Simulation summary

Q: What does rev-vdW-DF2 give for EtSH adsorbed on Pt(111), with a quarter layer of O in fcc hollows (2×2) (0.94 intact molecules per nm²)?
A: The shortest S-Pt bond length between adsorbate and surface is 2.34 angstrom.

Q: What does r²SCAN ΔSCF on r²SCAN+rVV10 geometries give for an S atom (in F4S, which has no bond to the surface; bonded to 4 F) of reacted SF6 (split into F4S (with no bond to the surface) and 2 × F (on Ti)) on TiN(111), with a full layer of NH in the places of the next N (coverage 1.08 per nm²) (remark: not checked against measurements; an idealized termination; other products may be lower; a charge-transfer final state, so the main line may lie higher)?
A: The S 2p3/2 BE shift from S with 6 bonded F neighbors in SF6 vapor (WF of the adsorbate-free surface added) is -9.20 eV and the final-state (FS) term of the S 2p3/2 CLS (ref. S bound to 6 F in SF6 gas, adsorbate-free surface WF added) is -4.05 eV.

Q: What does r²SCAN+rVV10 give for a shorted capacitor of wurtzite Al0.67Sc0.33N (0001) between Ti-ended TiN(111) electrodes (8 cation planes thick, ordered alloy with zigzag chains of the rarer cation, rock-salt TiN strained to fit the film, abrupt single-domain model, with Nb in place of the metal of the electrode's first plane at its top interface, polarized toward the top interface) (remark: not checked against measurements)?
A: The mean cation–anion relative polar displacement along the plane normal in the bulk is 0.50 angstrom.

Task: estimate the DFT-r2SCAN result for an O atom (bonded to 4 In; 3.85 Å from the defect) at an O vacancy (charge +2; the missing O was bonded to 3 In; nearest metals In at 2.2 Å, In at 2.4 Å, In at 2.6 Å, In at 3.0 Å and In at 3.4 Å) in amorphous form of In2O3 (remark: not checked against measurements; a learned potential made the glass; without the cell's charged background, about 0.2 eV higher per unit of positive charge; with the core hole its sign may differ).
Answer: initial-state contribution to the O 1s binding energy shift from the average over O atoms in the defect-free film -0.27 eV and O 1s binding energy shift in the initial-state approximation, relative to the same atom without the defect -0.01 eV